DFT results

the reaction Ru(acac)* → Ru(CH3C(O)CC(CH3)O)* + H* on Al-terminated RuAl(100) (acac: acetylacetonate) was studied in optB88-vdW//rev-vdW-DF2 (remark: the same calculation in rev-vdW-DF2 missed its lab check; the barrier may be too low, as DFT didn't follow the whole path), where its transition-state energy relative to the adsorbed reactant equals 1.32 eV.
Within optB88-vdW//rev-vdW-DF2, the reaction SiH3I* → SiH2I* + H* on Si-terminated ZrSi2(021) (axes c < a < b) (remark: the same calculation in rev-vdW-DF2 missed its lab check) is found to have a transition-state energy relative to the adsorbed reactant of 0.29 eV and an apparent activation barrier, referenced to the gas-phase reactant of -0.31 eV.
Within RPBE//rev-vdW-DF2, the reaction CNH2* → NH2* + C* on Si-terminated HfSi(210) (axes b < c < a) is found to have a transition-state energy relative to the adsorbed reactant of 1.45 eV.
the reaction Al(Cp)* → Al* + (Cp)* on Al-terminated Al3Ta(110) was studied in r2SCAN+rVV10//rev-vdW-DF2 (remark: the same calculation in rev-vdW-DF2 missed its lab check), where its transition-state energy relative to the adsorbed reactant equals 0.41 eV and its apparent activation barrier, referenced to the gas-phase reactant equals -1.25 eV.
the reaction Ni(CH3N(CH3)CH2CHN(CH3)CH3)Cl2* → NiCl2* + CH3N(CH3)CH2CHN(CH3)CH3* on Ni-terminated δ-Ni2Si(100) (axes b < a < c) was studied in r2SCAN+rVV10//rev-vdW-DF2 (remark: the same calculation in rev-vdW-DF2 missed its lab check; the barrier may be far too high, as the path may not begin at the reactant's lowest pose), where its transition-state energy relative to the adsorbed reactant equals 0.53 eV.
Within r2SCAN+rVV10//rev-vdW-DF2, the reaction SiH* → H* + Si* on Sc/Si-terminated ScSi(010) (axes c < a < b) (remark: the same calculation in rev-vdW-DF2 missed its lab check; the program warned about an electronic state) is found to have a transition-state energy relative to the adsorbed reactant of 0.42 eV.
the reaction SiClN(CH3)2* → SiN(CH3)2* + Cl* on Si-terminated TaSi2(10-12) was studied in r2SCAN+rVV10//rev-vdW-DF2 (remark: the same calculation in rev-vdW-DF2 missed its lab check), where its transition-state energy relative to the adsorbed reactant equals 0.84 eV.
Within r2SCAN+rVV10//rev-vdW-DF2, the reaction Al(CH3)I2* → Al(CH3)I* + I* on Mo(110) (remark: the same calculation in rev-vdW-DF2 missed its lab check; a bond is so stretched that an adsorbate may be little more than its pieces; a pose with a barely broken bond is lower; the path may not begin at the reactant's pose) is found to have a transition-state energy relative to the adsorbed reactant of 3.54 eV.